Calculated properties

Compound  Space group  System  Theory  Remark  Result
CoPtO₂  R3̄m, rhombohedral  +1.2% biaxial strain in the (0001) plane  r2SCAN  doubtful: the average over energy may be far from the value at the Fermi level itself, and can even change the other way  average DOS within approximately ±0.2 eV of the Fermi level 0.103 states/eV per atom
NaSrBa₂  P4mm, tetragonal  -  LDA  -  average DOS within approximately ±0.2 eV of the Fermi level 1.392 states/eV per atom; average Fermi velocity 2.256 10⁵ m/s
Zn₃AuPt₂  P4/mmm, tetragonal  -  HSE06  -  average DOS within approximately ±0.2 eV of the Fermi level 0.197 states/eV per atom
AlCuPt₂  I4/mmm, tetragonal  -  r2SCAN  -  average DOS within approximately ±0.2 eV of the Fermi level 0.229 states/eV per atom; average Fermi velocity 10.08 10⁵ m/s; intraband plasma frequency ω_p (isotropic average) 6.947 eV; Drude plasma frequency for light polarized in the basal plane 6.001 eV; unscreened plasma frequency along c 8.529 eV; bulk resistivity × MFP, directional mean 10.96 10⁻¹⁶ Ω m²
PdNiNb  I4mm, tetragonal  -  PBEsol  -  average DOS within approximately ±0.2 eV of the Fermi level 0.684 states/eV per atom; average Fermi velocity 3.189 10⁵ m/s
ScZrNi2  Amm2  -  WC  -  average DOS within approximately ±0.2 eV of the Fermi level 0.723 states/eV per atom; average Fermi velocity 3.181 10⁵ m/s
α-elemental tin  Fd3̄m, cubic  -  HSE06  -  average DOS within approximately ±0.2 eV of the Fermi level 0.010 states/eV per atom
Gd₂B  R3̄m, rhombohedral  -  r2SCAN  -  average DOS within approximately ±0.2 eV of the Fermi level 0.883 states/eV per atom; average Fermi velocity 2.408 10⁵ m/s; DOS spin polarization near E_F -36.17 %; max. atomic spin moment m_s 7.032 Bohr magnetons
germanium(IV) selenide (GeSe₂)  P6₃mc, hexagonal  -4.5% biaxial strain in the (0001) plane  rVV10  -  average DOS within approximately ±0.2 eV of the Fermi level 0.377 states/eV per atom; ΔE vs. the undeformed cell 28.80 meV/atom; average in-plane stress (tensile positive) -5.067 GPa
BaSb2O6  P4/mmm  +1% biaxial strain in the (001) plane  revTPSS  -  average DOS within approximately ±0.2 eV of the Fermi level 0.229 states/eV per atom
Mo₅W  P3̄m1, trigonal  -  LDA  -  average DOS within approximately ±0.2 eV of the Fermi level 0.612 states/eV per atom
AlHfZrC  P3̄m1, trigonal  -  BEEF-vdW  -  average DOS within approximately ±0.2 eV of the Fermi level 0.330 states/eV per atom